Simulation summary

[PBEsol on r2SCAN+rVV10 geometries] P4mm-phase PbTiO3 in bulk form, at -2% biaxial strain in its (001) plane (remark: not checked against measurements): optical permittivity normal to (001) = 6.44